| Compound | System | Theory | Remark | Result |
|---|---|---|---|---|
| unmodified (-111) face of monoclinic-phase HfO2 | etch step CCl4(g) → CCl3 (near the surface, with no covalent bond to it) + Cl (on 1 Hf), where the CCl3 is held as a cation (CCl4 breaking its C-Cl bond), 1.31 nm^2 surface supercell | HSE06-D3(BJ)//r2SCAN+rVV10 | not checked against measurements | adsorption energy before reaction (negative if bound) -0.87 eV; reaction energy (from the separated reactants to the product) 0.25 eV |
| slab of Ge(110) whose top-layer atoms are each capped with one H | etch step (*Ge)(*GeH)2GeH + H2O(g) → (*GeH)2GeH(OH) + *GeH (H2O breaking the Ge-Ge back bond), supercell cross-section 1.36 nm² | HSE06-D3(BJ)//r2SCAN+rVV10 | not checked against measurements | adsorption energy before reaction (negative if bound) -0.13 eV; reaction energy (from the separated reactants to the product) 0.74 eV |
| α-cristobalite SiO2(101) surface with a single-silanol density of 4.9 nm⁻² | reaction O-Sn(NMe2)3* + OH → O-Sn(NMe2)2(OH)* + NMe2 (ligand's substitution by a radical; following O-H* + Sn(NMe2)4 → O-Sn(NMe2)3* + HNMe2; the grafted Sn is bonded to one O of the surface), periodic surface cell, 1.63 nm² | RPBE//r2SCAN+rVV10 | not checked against measurements; an electron probably moves on adsorption; the surface has already gained unpaired spins | adsorption energy before reaction (negative if bound) -1.47 eV |
| Si(100)-(2×1):H with one H on each dimer atom | etch step (*Si)2(*SiH)SiF + HCl(g) → (*Si)2SiClF + *SiH2 (HCl breaking the Si-Si dimer bond), 1.18 nm^2 surface supercell | RPBE//r2SCAN+rVV10 | not checked against measurements | adsorption energy before reaction (negative if bound) 0.03 eV; reaction energy (from the separated reactants to the product) -0.44 eV |